Calculated properties

Crystal  Space group  Functional  Absorption of a small sphere in water (400 to 700 nm) [μm²/μm³]  Absorption of a small sphere in water (700 to 1350 nm) [μm²/μm³]
FeRhTi₂  Fm3̄m, #225  r²SCAN  12  4.1
La₆N₂Zn  I4/mmm, #139  r²SCAN+rVV10  29  5.0
Al₈Au₄LaSi  I4/mmm, #139  r²SCAN  14  8.3
Ca2Pd3Ge  R-3m  r²SCAN  26  5.1